r²SCAN predicts that the (110) face of tetragonal Hf2TaNi in P4/mmm (film 8.8 angstroms in thickness) has a near-Fermi-level density of states (DOS, window half-width ≈ 0.2 eV) of 1.121 states/eV per atom.